Crystal	Space group	Method	Pb–neighbour distance averaged over the 7 closest atoms [Å]	Sr–neighbour distance averaged over the 7 closest atoms [Å]
Sr2PbSn3Se9	C2	DFT (PBEsol)	3.213	3.199